Within HSE06-D3(BJ)//r2SCAN+rVV10, the reaction [C5H9O2]* + MoO2Cl2 → Cl* + [C5H9O2]MoO2Cl at a full inhibitor layer of pivalic acid (bound by tBuCOOH + OH* → C5H9O2* + H2O; 2.8 per nm²), less one molecule per cell, on a-SiO2 slab with 4.1 surface OH per nm² (1.45 nm² periodic slab model) (remark: not checked against measurements; one patch of a glass that a learned potential made; the slab has a lower form) is found to have a transition-state energy (relative to the separated reactants) of 1.01 eV, an activation barrier (from the adsorbed state) of 1.82 eV, a reaction energy (from the separated reactants to the adsorbed products) of 0.52 eV and a reaction energy (from the separated reactants to the separated products) of 0.42 eV.